Calculated properties

r2SCAN run on Fe2YB6 (Immm) finished: elongation of the equilibrium crystal shape = 1.25, flatness of the crystal's equilibrium form = 1.08, fraction of the Wulff shape covered by the predominant {hkl} family = 57 %, average surface energy of the equilibrium crystal shape = 2.104 J m-2, ΔEf (5 nm particle) = -0.298 eV per atom, degree of sphericity of the equilibrium crystal habit = 0.92
r2SCAN run on Ba7In3O2 (Cmmm) finished: elongation of the equilibrium crystal shape = 1.06, flatness of the crystal's equilibrium form = 1.02, fraction of the Wulff shape covered by the predominant {hkl} family = 20 %, average surface energy of the equilibrium crystal shape = 0.488 J m-2, ΔEf (5 nm particle) = -1.126 eV per atom, degree of sphericity of the equilibrium crystal habit = 0.95
r2SCAN run on Zn2Zr4O (C2/m) finished: elongation of the equilibrium crystal shape = 1.02, flatness of the crystal's equilibrium form = 1.11, fraction of the Wulff shape covered by the predominant {hkl} family = 22 %, average surface energy of the equilibrium crystal shape = 1.69 J m-2, ΔEf (5 nm particle) = -0.783 eV per atom, degree of sphericity of the equilibrium crystal habit = 0.95
r²SCAN+rVV10 run on Au2Sr (Imma) finished: elongation of the equilibrium crystal shape = 1, flatness of the crystal's equilibrium form = 1.24, fraction of the Wulff shape covered by the predominant {hkl} family = 48 %, average surface energy of the equilibrium crystal shape = 0.869 J m-2, ΔEf (5 nm particle) = -0.587 eV per atom, degree of sphericity of the equilibrium crystal habit = 0.93
r2SCAN run on Sn3GaHf5 (P6_3/mcm) finished: elongation of the equilibrium crystal shape = 1.06, flatness of the crystal's equilibrium form = 1, fraction of the Wulff shape covered by the predominant {hkl} family = 47.9 %, average surface energy of the equilibrium crystal shape = 1.58 J m-2, ΔEf (5 nm particle) = -0.270 eV per atom, degree of sphericity of the equilibrium crystal habit = 0.94
r2SCAN run on Ni6NbZr (P-6m2) finished: elongation of the equilibrium crystal shape = 1, flatness of the crystal's equilibrium form = 1.01, fraction of the Wulff shape covered by the predominant {hkl} family = 35 %, average surface energy of the equilibrium crystal shape = 2.37 J m-2, ΔEf (5 nm particle) = -0.118 eV per atom, degree of sphericity of the equilibrium crystal habit = 0.96
r2SCAN run on Co15Fe2Zr2 (R-3m) finished: elongation of the equilibrium crystal shape = 1.03, flatness of the crystal's equilibrium form = 1, fraction of the Wulff shape covered by the predominant {hkl} family = 20 %, average surface energy of the equilibrium crystal shape = 2.39 J m-2, ΔEf (5 nm particle) = 0.132 eV per atom, degree of sphericity of the equilibrium crystal habit = 0.97
r²SCAN+rVV10 run on NbMn2S6 (C2/m) finished: elongation of the equilibrium crystal shape = 1.243, flatness of the crystal's equilibrium form = 2.8, fraction of the Wulff shape covered by the predominant {hkl} family = 56 %, average surface energy of the equilibrium crystal shape = 0.34 J m-2, ΔEf (5 nm particle) = -0.831 eV per atom, degree of sphericity of the equilibrium crystal habit = 0.75
r²SCAN+rVV10 run on Na4Ge2Te5 (P-1) finished: elongation of the equilibrium crystal shape = 1.1, flatness of the crystal's equilibrium form = 1.174, fraction of the Wulff shape covered by the predominant {hkl} family = 19 %, average surface energy of the equilibrium crystal shape = 0.33 J m-2, ΔEf (5 nm particle) = -0.620 eV per atom, degree of sphericity of the equilibrium crystal habit = 0.91
r²SCAN+rVV10 run on InHgCuTe3 (Cm) finished: elongation of the equilibrium crystal shape = 1.12, flatness of the crystal's equilibrium form = 1.02, average surface energy of the equilibrium crystal shape = 0.41 J m-2, ΔEf (5 nm particle) = -0.169 eV per atom, degree of sphericity of the equilibrium crystal habit = 0.93
r²SCAN+rVV10 run on CeSbSe (P4/nmm) finished: elongation of the equilibrium crystal shape = 1, flatness of the crystal's equilibrium form = 1.067, fraction of the Wulff shape covered by the predominant {hkl} family = 36 %, average surface energy of the equilibrium crystal shape = 0.77 J m-2, ΔEf (5 nm particle) = -1.489 eV per atom, degree of sphericity of the equilibrium crystal habit = 0.94
r2SCAN run on RbNi5As3 (Cmcm) finished: elongation of the equilibrium crystal shape = 1.14, flatness of the crystal's equilibrium form = 1.14, fraction of the Wulff shape covered by the predominant {hkl} family = 18 %, average surface energy of the equilibrium crystal shape = 0.898 J m-2, ΔEf (5 nm particle) = -0.208 eV per atom, degree of sphericity of the equilibrium crystal habit = 0.95
r2SCAN run on WC-type HfS (P-6m2) finished: elongation of the equilibrium crystal shape = 1, flatness of the crystal's equilibrium form = 1.07, fraction of the Wulff shape covered by the predominant {hkl} family = 34 %, average surface energy of the equilibrium crystal shape = 1.764 J m-2, ΔEf (5 nm particle) = -1.453 eV per atom, degree of sphericity of the equilibrium crystal habit = 0.96
r2SCAN run on Ag3PO4 (P-43n) finished: elongation of the equilibrium crystal shape = 1, flatness of the crystal's equilibrium form = 1, fraction of the Wulff shape covered by the predominant {hkl} family = 87 %, average surface energy of the equilibrium crystal shape = 0.47 J m-2, ΔEf (5 nm particle) = -1.171 eV per atom, degree of sphericity of the equilibrium crystal habit = 0.93
r2SCAN run on TlOs2Sc3 (P4/mmm) (remark: with most of the surface rearranged) finished: elongation of the equilibrium crystal shape = 1, flatness of the crystal's equilibrium form = 1.533, fraction of the Wulff shape covered by the predominant {hkl} family = 40 %, average surface energy of the equilibrium crystal shape = 1.48 J m-2, ΔEf (5 nm particle) = -0.235 eV per atom, degree of sphericity of the equilibrium crystal habit = 0.90
r²SCAN+rVV10 run on Bi4InTe7 (P-3m1) finished: elongation of the equilibrium crystal shape = 1, flatness of the crystal's equilibrium form = 2.543, fraction of the Wulff shape covered by the predominant {hkl} family = 51 %, average surface energy of the equilibrium crystal shape = 0.29 J m-2, ΔEf (5 nm particle) = -0.184 eV per atom, degree of sphericity of the equilibrium crystal habit = 0.80
r2SCAN run on ZrSb (Cmcm) finished: elongation of the equilibrium crystal shape = 1.11, flatness of the crystal's equilibrium form = 1.115, fraction of the Wulff shape covered by the predominant {hkl} family = 28 %, average surface energy of the equilibrium crystal shape = 1.11 J m-2, ΔEf (5 nm particle) = -0.599 eV per atom, degree of sphericity of the equilibrium crystal habit = 0.92
r2SCAN run on Sc6SiS4 (Cmcm) finished: elongation of the equilibrium crystal shape = 1.18, flatness of the crystal's equilibrium form = 1.05, fraction of the Wulff shape covered by the predominant {hkl} family = 51 %, average surface energy of the equilibrium crystal shape = 0.94 J m-2, ΔEf (5 nm particle) = -1.574 eV per atom, degree of sphericity of the equilibrium crystal habit = 0.88
r2SCAN run on SnHf2 (P6_3/mmc) finished: elongation of the equilibrium crystal shape = 1.13, flatness of the crystal's equilibrium form = 1, fraction of the Wulff shape covered by the predominant {hkl} family = 55 %, average surface energy of the equilibrium crystal shape = 1.479 J m-2, ΔEf (5 nm particle) = -0.065 eV per atom, degree of sphericity of the equilibrium crystal habit = 0.93
r2SCAN run on Sc4Sn2N (I4/mmm) finished: elongation of the equilibrium crystal shape = 1, flatness of the crystal's equilibrium form = 1.695, fraction of the Wulff shape covered by the predominant {hkl} family = 42 %, average surface energy of the equilibrium crystal shape = 1.03 J m-2, ΔEf (5 nm particle) = -0.969 eV per atom, degree of sphericity of the equilibrium crystal habit = 0.86
r2SCAN run on TaNiSr2O6 (I4/m) finished: elongation of the equilibrium crystal shape = 1, flatness of the crystal's equilibrium form = 1.012, fraction of the Wulff shape covered by the predominant {hkl} family = 31 %, average surface energy of the equilibrium crystal shape = 1.22 J m-2, ΔEf (5 nm particle) = -2.636 eV per atom, degree of sphericity of the equilibrium crystal habit = 0.96
r2SCAN run on Ti2Sn (P63/mmc) finished: elongation of the equilibrium crystal shape = 1.06, flatness of the crystal's equilibrium form = 1, fraction of the Wulff shape covered by the predominant {hkl} family = 52 %, average surface energy of the equilibrium crystal shape = 1.55 J m-2, ΔEf (5 nm particle) = -0.143 eV per atom, degree of sphericity of the equilibrium crystal habit = 0.94
r2SCAN run on β-Nb2N finished: elongation of the equilibrium crystal shape = 1.08, flatness of the crystal's equilibrium form = 1, fraction of the Wulff shape covered by the predominant {hkl} family = 48 %, average surface energy of the equilibrium crystal shape = 2.58 J m-2, ΔEf (5 nm particle) = -0.777 eV per atom, degree of sphericity of the equilibrium crystal habit = 0.95
r2SCAN run on NbScSi (P4/nmm) finished: elongation of the equilibrium crystal shape = 1, flatness of the crystal's equilibrium form = 1.488, fraction of the Wulff shape covered by the predominant {hkl} family = 34 %, average surface energy of the equilibrium crystal shape = 1.66 J m-2, ΔEf (5 nm particle) = -0.437 eV per atom, degree of sphericity of the equilibrium crystal habit = 0.90
r2SCAN run on Ba2MgO3 (C2/c) finished: elongation of the equilibrium crystal shape = 1.077, flatness of the crystal's equilibrium form = 1.13, fraction of the Wulff shape covered by the predominant {hkl} family = 25 %, average surface energy of the equilibrium crystal shape = 0.74 J m-2, ΔEf (5 nm particle) = -2.694 eV per atom, degree of sphericity of the equilibrium crystal habit = 0.92
r²SCAN+rVV10 run on Sc5As3 (Pnma) finished: elongation of the equilibrium crystal shape = 1.02, flatness of the crystal's equilibrium form = 1.06, fraction of the Wulff shape covered by the predominant {hkl} family = 24 %, average surface energy of the equilibrium crystal shape = 1.422 J m-2, ΔEf (5 nm particle) = -1.051 eV per atom, degree of sphericity of the equilibrium crystal habit = 0.96
r²SCAN+rVV10 run on WBa3N4 (Pbca) finished: elongation of the equilibrium crystal shape = 1.16, flatness of the crystal's equilibrium form = 1.119, fraction of the Wulff shape covered by the predominant {hkl} family = 48 %, average surface energy of the equilibrium crystal shape = 0.78 J m-2, ΔEf (5 nm particle) = -1.045 eV per atom, degree of sphericity of the equilibrium crystal habit = 0.88
rev-vdW-DF2 run on HfTa2Se6 (C2/m) finished: elongation of the equilibrium crystal shape = 1.08, flatness of the crystal's equilibrium form = 2.43, fraction of the Wulff shape covered by the predominant {hkl} family = 52 %, average surface energy of the equilibrium crystal shape = 0.35 J m-2, ΔEf (5 nm particle) = -0.882 eV per atom, degree of sphericity of the equilibrium crystal habit = 0.77
r2SCAN run on V6Li2O13 (C2/m) finished: elongation of the equilibrium crystal shape = 1.16, flatness of the crystal's equilibrium form = 1.347, fraction of the Wulff shape covered by the predominant {hkl} family = 37 %, average surface energy of the equilibrium crystal shape = 0.75 J m-2, ΔEf (5 nm particle) = -2.503 eV per atom
r2SCAN run on spinel Sc2MnSe4 (remark: with most of the surface rearranged) finished: elongation of the equilibrium crystal shape = 1, flatness of the crystal's equilibrium form = 1, fraction of the Wulff shape covered by the predominant {hkl} family = 44 %, average surface energy of the equilibrium crystal shape = 0.609 J m-2, ΔEf (5 nm particle) = -1.561 eV per atom, degree of sphericity of the equilibrium crystal habit = 0.94
r2SCAN run on Ni2Li2N (P4/mmm) finished: elongation of the equilibrium crystal shape = 1, flatness of the crystal's equilibrium form = 1.15, fraction of the Wulff shape covered by the predominant {hkl} family = 39 %, average surface energy of the equilibrium crystal shape = 1.13 J m-2, ΔEf (5 nm particle) = -0.172 eV per atom, area fraction of {001} facets in the Wulff shape = 28.3 %
r²SCAN+rVV10 run on WYB4 (Pbam) finished: elongation of the equilibrium crystal shape = 1.05, flatness of the crystal's equilibrium form = 1.04, fraction of the Wulff shape covered by the predominant {hkl} family = 36 %, average surface energy of the equilibrium crystal shape = 2.855 J m-2, ΔEf (5 nm particle) = -0.408 eV per atom, degree of sphericity of the equilibrium crystal habit = 0.94